Calculated properties

Q: What does PBE0-D3(BJ)//ωB97X-D3(BJ) give for the gas-phase ion-pair formation e⁻ + CH2=C=O → CO⁺ + CH2⁻ + e⁻ (parent molecule: ketene) (remark: not checked against measurements)?
A: The thermochemical threshold energy at 0 K is 17.05 eV.

Task: estimate the rev-vdW-DF2 result for S adatom on freestanding monolayer 1T-ZrS2 (remark: not checked against measurements).
Answer: formation energy when neutral (from α-S) 0.60 eV, formation energy when neutral (Zr-rich) 2.95 eV and formation energy when neutral (S-rich) 0.60 eV

Q: What does r2SCAN+rVV10 on rev-vdW-DF2 geometries give for an ordered monolayer of the alkyne C12H5F17 (Si-H* + R-C≡CH → Si-CH=CHR*, R = 1H,1H,2H,2H-perfluorodecyl) on Si(111) with every atop Si site capped by one H atom (2.23 molecules per nm², 2 per cell) (remark: this kind of calculation missed its lab check; such changes were mostly too negative)?
A: The change in work function on coating (the step in the vacuum level, with no band bending) is -0.24 eV.

Q: What does PBE0-D3(BJ)//ωB97X-D3(BJ) give for the gas-phase negative-ion formation process MnH + e⁻ → H⁻ + Mn (remark: not checked against measurements; a ground state's spin is unsure)?
A: The thermochemical threshold energy at 0 K is 1.17 eV.

Q: What does LAK on r2SCAN geometries give for an O atom (bonded to 1 In, 1 Ga and 2 Zn; 3.01 Å from the defect) at an O vacancy (charge +2; the missing O was bonded to 2 In, 1 Ga and 1 Zn; nearest metals In at 2.4 Å, In at 2.5 Å, Zn at 2.6 Å, Ga at 2.8 Å and Zn at 2.9 Å) in amorphous indium gallium zinc oxide with an atomic ratio of In:Ga:Zn = 2:1:3 (remark: such values missed their lab check; a learned potential made the glass; the sign means little, as η is near 1)?
A: The quadrupole coupling C_Q of ¹⁷O is -1.32 MHz.

Task: estimate the r2SCAN+rVV10 result for orthorhombic antipolar Hf0.5Zr0.5O2 (space group No. 61, Pbca) containing scandium on 6.25% of its cation sites and charge-balancing oxygen vacancies on 1.56% of its O sites (clamped to the polar phase's (111) plane at +1% biaxial strain, in its own lowest orientation, one quasi-random Hf15Zr15Sc2O63 cell).
Answer: mean Bader charge of Sc 2.12 e, mean Bader charge of Hf 2.73 e, mean Bader charge of Zr 2.69 e and mean Bader charge of O -1.36 e

Q: What does CCSD(T) with measured sublimation enthalpies give for the reaction 1/2 [RuCl2(CO)3]2(g) + 2 HI(g) → Ru(s) + 3 CO(g) + I2(g) + 2 HCl(g)?
A: The reaction enthalpy at 298 K is 2.30 eV.

Q: What does r2SCAN-D4//ωB97X-D3(BJ) give for the gas-phase dissociative electron attachment e⁻ + ZrCl3(OEt) → ZrCl3 + OEt⁻ (remark: not checked against measurements)?
A: The thermochemical threshold energy at 0 K is 3.33 eV.